- bare Ir(111), reaction Ru(tmm)(CO)3 → Ru(tmm)(CO)2* + CO* (Ru(tmm)(CO)3 = tricarbonyl(trimethylenemethane)ruthenium), 1.02 nm² cell: r²SCAN+rVV10 (remark: not checked against measurements) ΔE_r for forming the adsorbed products from the non-interacting reactants, with the surface annealed -4.26 eV
- F in place of one Co atom 0.2 Å below the Al/Co-terminated CoAl(110) surface, F relaxes off the site: RPBE on rescaled rev-vdW-DF2 geometries (remark: the same calculation in rev-vdW-DF2 missed its lab check on pure metals; run without spin, though it may be magnetic) substitutional defect formation energy E_f (F source: gaseous HF − ½ H2, Co sink: ferromagnetic solid Co) -0.47 eV, segregation energy relative to the equivalent site 4.1 Å below the surface (negative if this site is favored) -3.25 eV
- OH-containing amorphous SiO2 (OH/Si molar ratio 1/6, cell composition Si36O75H6), reaction Si-OH + HCl → Si-Cl + H2O of one molecule with one Si-OH bond, at one 1.62 Å bond picked as typical, with the attacked Si bonded to 4 O, and the leaving O to 1 H and 1 Si at an angle of 114° to the bond, at the transition state: r²SCAN+rVV10 (remark: the glass is a bond-switching model; the highest of 2 saddles) imaginary frequency (rest of the glass fixed) 137 cm^-1, Si···O separation of the attacked centre and the leaving atom 2.37 Å, Si(attacked)–Cl(molecule) distance 2.11 Å, distance of the transferred hydrogen atom from the molecule's chlorine atom 2.34 Å, distance d(O–H) between the leaving and transferred atoms 0.97 Å
- Cu3Al (space group Pmmn), 0.2 at.% excess Cu, with the a axis shorter than b: RPBE + transition-state theory with r²SCAN vibrations (remark: the same calculation in r2SCAN missed its lab check on diffusion in compounds; leaves out a mechanism that could be faster; a lower path may exist) activation energy for net-transport (non-tracer) diffusion of Al along the c axis at 300 °C 2.18 eV, log10 of the mass-transport (non-tracer) diffusion coefficient of Al along the c axis in cm²/s at 100 °C -28.3, log10 of the mass-transport (non-tracer) diffusion coefficient of Al along the c axis in cm²/s at 300 °C -18.7, log10 of the mass-transport (non-tracer) diffusion coefficient of Al along the c axis in cm²/s at 400 °C -15.9
- an adlayer of CH2CHCH2 on Si-terminated NiSi2(111), 1.15 nm² cell: optB88-vdW//rev-vdW-DF2 (remark: not checked against measurements) average formation energy per adsorbed species at 0.9 per square nanometre, relative to CH4 and H2 in the gas phase 2.21 eV, average formation energy per adsorbed species at 1.7 per square nanometre, relative to CH4 and H2 in the gas phase 2.27 eV, average formation energy per adsorbed species at 7.8 per square nanometre, relative to CH4 and H2 in the gas phase 2.77 eV
- an adlayer of RuCp on Ru(0001), 1.59 nm² cell: rev-vdW-DF2 (remark: not checked against measurements) E_form per adsorbate (mean, 0.6 nm⁻², reference states Ru(s), CH4(g), H2(g)) 4.94 eV, E_form per adsorbate (mean, 1.3 nm⁻², reference states Ru(s), CH4(g), H2(g)) 4.99 eV, E_form per adsorbate (mean, 1.9 nm⁻², reference states Ru(s), CH4(g), H2(g)) 4.96 eV, E_form per adsorbate (mean, 2.5 nm⁻², reference states Ru(s), CH4(g), H2(g)) 4.98 eV, E_form per adsorbate (mean, 3.1 nm⁻², reference states Ru(s), CH4(g), H2(g)) 5.11 eV, E_form per adsorbate (mean, 3.8 nm⁻², reference states Ru(s), CH4(g), H2(g)) 5.16 eV
- metal-insulator-metal stack (amorphous HfO2, TiN(001) electrodes, O excess of 5.2 atoms/nm²), Hf atom (bonded to 7 O at 2.03 to 2.82 Å; 3.0 Å from the defect's centre; 2.8 Å into the amorphous HfO2 from the electrode's outer plane) at F on N's site (in the electrode's outer plane) in a stack: LAK ΔSCF on r²SCAN geometries (remark: atoms' shifts narrowly missed their lab check; one small model of the interface; the stack has a lower, rebuilt form; includes a wider rearrangement of the stack; atoms move off their sites; a final state screened by an electron from the metal, up to 1 eV under the poorly screened one; the oxide's binding energies are probably too high) Hf 4f XPS binding energy difference (solid vs. Fermi level minus gas-phase HfF4 vs. vacuum level) -8.34 eV
- one Li atom on free-standing pristine monolayer InSe: rev-vdW-DF2 on r²SCAN+rVV10 geometries (remark: the same calculation in r2SCAN+rVV10 missed its lab check; may not be converged) binding energy at the most stable site, relative to the free atom (positive = bound) 1.79 eV, energy at the top of the pass-through barrier, relative to the atom far from the sheet -0.68 eV
- α-In2Se3 vdW bilayer stacked AbBcA BaCcB with fourfold coordination in the two outer cation planes, under a vertical pressure of 1 GPa, sites lettered from the bottom, anions in capitals: rev-vdW-DF2 (remark: not checked against measurements; a layer's own planes slip at some shifts, so it may keep its form only by symmetry) E_VBM − E_vac (top side) -5.153 eV, vacuum-aligned CBM (top-side vacuum reference) -4.749 eV
- fully oxygen-covered TiN(111), with the O adatoms extending the N sublattice and a third of them carrying H, surface O atom (bonded to 3 Ti; accepting an H bond from N; 0.1 Å below the adsorbate-free surface's top heavy atom) beside reacted NEt3 (turned into C6H16N (with H from the slab, with no bond to the surface)), coverage 1.08 per nm²: r²SCAN ΔSCF on r²SCAN+rVV10 geometries (remark: its lab check passed, but had no case like this; an idealized termination; other products may be lower; the hole is probably overscreened in this small cell) O 1s core-level binding energy (CLBE, Fermi-level reference, aligned to one measured peak) 530.48 eV
- layered hexagonal (held flat) ZnO with Li on 8.33% of the cation sites and In on 8.33% of the cation sites, stress-free, one quasi-random Zn40Li4In4O48 cell: HSE06 on r²SCAN+rVV10 geometries (remark: not checked against measurements) valence band top measured from that of the wurtzite phase, using anion alignment 0.06 eV, conduction band minimum relative to that of the wurtzite phase, anion-aligned 0.13 eV
- W(110) surface carrying 14.2 adsorbed fluorine atoms per nm², with no termination before adsorption, reaction 1/2 F2(g) → F(surface), 0.85 nm² cell: rev-vdW-DF2//r²SCAN+rVV10 (remark: r2SCAN+rVV10 missed its lab check) mean energy of reaction for building up this coverage from zero -3.85 eV, average reaction energy from 10.6 per nm² to this coverage -3.63 eV